First-principles data

1. Al-doped wurtzite ZnO with Al on 8.33% of cation sites and charge-compensating vacancies on 4.17% of cation sites, stress-free, Zn42Al4O48 SQS supercell, one configuration: LDA (remark: the same calculation in r2SCAN+rVV10 missed its lab check) high-frequency dielectric constant perpendicular to the c axis 4.54, εzz^∞ (z ∥ c) 4.63
2. zinc-blende SiGe (F-43m), Ga on Si's site next to interstitial H, an ordered alloy, charge 0, Cs symmetry, local vibrational mode: the highest of 4 found about its light atoms, mainly a stretch of Ge-H: r²SCAN fractional contribution of the defect's hydrogen atom to the kinetic energy of the mode 0.99, vibration angle of the defect's H atom from a ⟨111⟩ direction 2 °
3. a bilayer of α-In2Se3 (fourfold side up) on α-In2Se3 (fourfold side down) sliding from AbBcA BaCcB to AbBcA CbAaC stacking, at +4% biaxial strain, sites lettered from the bottom, anions in capitals: rev-vdW-DF2 (remark: not checked against measurements; rough, as the gap is nearly or fully closed; sensitive to the choice of valence shells) interlayer binding energy 17.88 meV/Å^2, interlayer shear strength 423 MPa
4. amorphous In-Ga-Zn-O (In:Ga:Zn = 1:1:4), O atom (bonded to 1 In and 3 Zn at 1.89 to 2.38 Å), no defects, quench #1: HSE06 on r2SCAN geometries (remark: such values missed their lab check; a learned potential made the glass) oxygen-17 quadrupolar coupling C_Q 2.51 MHz
5. the gas-phase dissociative electron attachment e⁻ + RuMeF → RuMe⁻ + F: PBE0-D3(BJ)//ωB97X-D3(BJ) (remark: not checked against measurements) 0 K thermochemical limit for the reaction 3.85 eV
6. H at the asymmetric grain boundary (Σ75, 52.2°, (3 -4 0)/(2 -11 10)) in face-centered cubic Rh, most stable arrangement found, 3.69 solute atoms per nm²: LAK + Landauer transport (remark: the same calculation in r2SCAN missed its lab check on pure metals' clean boundaries) additional specific resistance due to the solute 0.015 fΩ m², resistance–area product (RA) 0.417 fΩ m², R̄ (incident from (3 -4 0) grain) 49.6 %, R̄ (incident from (2 -11 10) grain) 49.2 %, Landauer G/A 1.184 ×10¹⁵ S/m²
7. zircon-type ZrSiO4, Y replacing Zr (Y_Zr), most stable configuration of each charge state: HSE06 (remark: not checked against measurements) relaxation volume ΔV_rel of the 0 charge state 9.5 Å³
8. initially clean Ir(111) after adsorption of 11.8 Cl atoms per nm², reaction 1/2 Cl2(g) → Cl(surface), 0.76 nm² surface cell: RPBE//r2SCAN+rVV10 (remark: r2SCAN+rVV10 missed its lab check; a rebuilt layer, which a real surface needn't reach) mean energy change of the reaction on going from zero to this coverage -0.80 eV, average ΔE of reaction over the coverage range from 7.9 per nm² to the present coverage -0.27 eV